r²SCAN gives K2CaZn2Te4 (space group C2/m) (remark: without LO-TO splitting) a highest phonon wavenumber at q = 0 (without LO–TO splitting) of 217 cm-1.

PET-OMat-S+D3(BJ) (machine-learned potential) gives Mg2CaNSb (space group P4/mmm) an average volume per atom of 18.1 Å³/atom.